First-principles data

Crystal  Space group  Case  Theory  Remark  Result
Ge2SbGaTe5  P3m1  ε_biax = +0.8% in the (0001) plane  PBEsol  -  DOS within ~0.2 eV of E_F 0.275 states/eV per atom
RuSi2  Fm-3m  in the unit cell of CoSi2  SCAN  -  DOS within ~0.2 eV of E_F 0.550 states/eV per atom; average Fermi velocity 6.932 10⁵ m/s
rock-salt HgS  Fm-3m  -  PBE  -  DOS within ~0.2 eV of E_F 0.470 states/eV per atom; average Fermi velocity 5.187 10⁵ m/s
SbVSe4  P-6m2  +0.5% uniaxial strain along [11-20]  PBE+D3(BJ)  -  DOS within ~0.2 eV of E_F 0.432 states/eV per atom; spin polarisation of the electronic states near the Fermi level -22.57 %; highest spin magnetic moment among all atomic sites 0.969 μ_B; energy relative to the unstrained structure 0.193 meV atom⁻¹; stress along the uniaxial loading direction (positive for tension) 0.466 GPa
La2CuAl  P4/mmm  [001] axis strained uniaxially by -1.5%  PBEsol  -  DOS within ~0.2 eV of E_F 0.882 states/eV per atom; average Fermi velocity 3.155 10⁵ m/s
Nb3Mo3Al2  Pmm2  uniaxial strain ∥ [100]: +1.6%, transverse dimensions constant  r²SCAN  -  DOS within ~0.2 eV of E_F 0.896 states/eV per atom; energy relative to the unstrained structure 3.790 meV atom⁻¹; stress along the uniaxial loading direction (positive for tension) 4.951 GPa
MoAl  Cmmm  -  r²SCAN  -  DOS within ~0.2 eV of E_F 0.524 states/eV per atom; average Fermi velocity 6.651 10⁵ m/s; G_H 89.71 GPa; Hill-averaged Young's modulus 232.7 GPa; Poisson's ratio from the Hill-averaged bulk and shear moduli 0.297; polycrystalline longitudinal sound velocity 6.786 km/s
α-Ga  -  ε_biax = -1.5% in the (001) plane  PBEsol  -  DOS within ~0.2 eV of E_F 0.197 states/eV per atom; energy relative to the unstrained structure 3.291 meV atom⁻¹; ⟨σ_∥⟩ (tension positive) -1.884 GPa
TiIrCo2  P4/mmm  -1% biaxial strain in the (110) plane  optB88-vdW  -  DOS within ~0.2 eV of E_F 1.067 states/eV per atom; average Fermi velocity 3.131 10⁵ m/s
RuCuBC  Amm2  on the lattice of CoCuBC  PBEsol  -  DOS within ~0.2 eV of E_F 0.361 states/eV per atom; average Fermi velocity 3.942 10⁵ m/s
HfZr3CN3  P3m1  -  WC  -  DOS within ~0.2 eV of E_F 0.271 states/eV per atom
Ba2FeNbO6  P4/mmm  ε_biax = -0.8% in the (110) plane  LAK  -  DOS within ~0.2 eV of E_F 0.091 states/eV per atom; spin polarisation of the electronic states near the Fermi level -29.05 %; highest spin magnetic moment among all atomic sites 4.090 μ_B
TiNbMo2  Imm2  +2.4% biaxial strain in the (001) plane, other dimensions held  LDA  -  DOS within ~0.2 eV of E_F 0.949 states/eV per atom
Mo6PtAl  Pm-3  ε_biax = -1.6% in the (110) plane  PBEsol  doubtful  DOS within ~0.2 eV of E_F 0.609 states/eV per atom
Ga2PSb  R-3m  in the unit cell of In2PSb  PBEsol  -  DOS within ~0.2 eV of E_F 0.522 states/eV per atom; average Fermi velocity 8.035 10⁵ m/s
ZrTeO4F2  Pmmm  -  PBE  -  DOS within ~0.2 eV of E_F 0.207 states/eV per atom